Calculated properties

- orthorhombic lithium manganese orthosilicate [Pmn2$_{1}$, No. 31]: r²SCAN+U pressure coefficient of the band gap dE_g/dP 21.3 meV/GPa, calculated V(dE_g/dV) -1.95 eV, calculated V(∂E$_{g}$^dir/∂V) -2.07 eV, normalized volume derivative of the magnetic moment, (V/M)(dM/dV) 0.04, inverse volume compressibility 91.3 GPa
- triclinic HgC$_{3}$NH$_{4}$Cl$_{2}$ [P$\bar{1}$, No. 2]: r²SCAN+rVV10 pressure coefficient of the band gap dE_g/dP -152 meV/GPa, calculated V(dE_g/dV) 2.05 eV, calculated V(∂E$_{g}$^dir/∂V) 1.82 eV, inverse volume compressibility 13.6 GPa